DFT results

a Ge vacancy near the interface of SiO2 on relaxed Si0.75Ge0.25(001) (7.9 Å into the Si0.75Ge0.25 from interface 1, at a site bonded to 1 Ge + 3 Si) was studied in TASK (remark: one site in one model; not converged with the cell's size; the same calculation in HSE06 missed its lab check), where its effective correlation energy U (charge -1) equals 0.46 eV and its effective correlation energy U (charge -2) equals 0.77 eV. Within r2SCAN+rVV10, Mo(110) with adsorbed W(CO)6 and no other surface species or termination layer (coverage 0.89 per nm², intact) (remark: partly dissociated, with a bond stretched by over 18%) is found to have a deformation energy of the surface of 0.77 eV, a deformation energy of the adsorbate of 6.44 eV, an interaction energy of the deformed adsorbate and surface of -12.52 eV and a nonlocal dispersion term of the adsorption energy of -1.04 eV. Within RPBE//rev-vdW-DF2, CH3NH2* dissociation to CH3NH* + H* at the (10-11) surface of ruthenium (remark: not checked against measurements) is found to have a reaction energy (each species adsorbed separately) of -0.25 eV. La-doped 180° (100) domain wall (La on the Hf site) in the polar orthorhombic Pca2_1 phase of HfO2 (with the tetragonal pattern kept and the polar layers in register, charge -1, defect at (0.5, 0, 0.5) of the non-polar parent's cell, one defect per 51 Å² of wall) was studied in HSE06 on r2SCAN+rVV10 geometries (remark: not checked against measurements; the fixed cell favours places midway through a step; uncorrected for its images' field, which can attract the wall), where its binding energy to the wall (positive if they attract) equals 0.090 eV.